First-principles data

Pd₃B₂ (#167)
functional: HSE
average DOS within approximately ±0.4 eV of the Fermi level: 0.107 states/eV per atom

Ta₃MoGa₂C₂ (#156), lead on the gallium site (Pb_Ga) (next to 6 Ga and 6 Ta), 1 of 8 replaced
functional: optB88-vdW
average DOS within approximately ±0.4 eV of the Fermi level: 0.440 states/eV per atom

Co₂V₂O₇ (#12), (010) surface plane, 12.7-Å-thick slab
functional: GGA-PBEsol
work function Φ: 5.8 eV

NbCo₃ (#166), (0001) surface plane, 14.4-Å-thick slab
functional: GGA-PBEsol
E_surf: 2.9 J/m2

La₂FeSnO₆ (#148), zirconium on the lanthanum site (Zr_La), 1 of 6 replaced
functional: WC
remark: not the ground state
total magnetization of the cell: 13 μ_B
highest spin moment of any atom: 3.903 μ_B

Ca₂CdO₃ (#71), (001) surface plane, 15.0-Å-thick slab
functional: r²SCAN
electron affinity (EA): 1.6 eV

HfSn₃S₇Se (#160), neutral sulfur vacancy (V_S) (site 1 of 3), supercell size: 24 atoms, reference: pure elements
functional: r2SCAN+D3(BJ)+SOC
remark: doubtful: it includes the strain energy of another functional's geometry
defect formation enthalpy ΔHf: 2.0 eV

cubic perovskite KTaO₃, cesium on the potassium site (Cs_K), 1 of 8 replaced
functional: vdW-DF3-opt2
remark: doubtful: it includes the strain energy of another functional's geometry
substitutional energy: 1.3 eV